Computed values

crystal & system & theory & remark & stable charge state at the VBM of amorphous InGa$_{3}$Zn$_{2}$O$_{8}$ [e] & stable charge q with the Fermi energy at the amorphous InGa$_{3}$Zn$_{2}$O$_{8}$ conduction-band edge [e] \\
\hline
interstitial O near the a-HfO$_{2}$/a-InGa$_{3}$Zn$_{2}$O$_{8}$ interface & located 2.5 Å from interface 1 within a-HfO$_{2}$, at q = +2 bonded to 2 Hf + 1 O, at q = -2 bonded to 3 Hf + 1 Zn & HSE06 hybrid DFT & one site in one model; shallow levels aren't counted; includes a wider rearrangement of the stack; the defect moves or rebonds away from this site; its depth differs with its charge & 2 & -2 \\
interstitial O near the a-Al$_{2}$O$_{3}$/a-InGa$_{3}$Zn$_{2}$O$_{8}$ interface & charge-dependent bonding (0: 3 Al + 1 O, -2: 4 Al), 2.4 Å within a-Al$_{2}$O$_{3}$ from interface 1 & r2SCAN meta-GGA & one site in one model; shallow levels aren't counted & 0.00 & -2 \\